Calculations on CrMnTe2 (space group Pmma) (relaxed from Pmma) with PBE yield an electronic DOS in a window of about ±0.2 eV centered on the Fermi energy of 0.580 states/eV per atom, a spin polarization near E_F of 7.82 % and a max. atomic spin moment m_s of 3.853 μ_B.

With PBE+U, we obtain for tetragonal Sr2NiOsO6 a net spin moment of 0.40 Bohr magnetons per atom.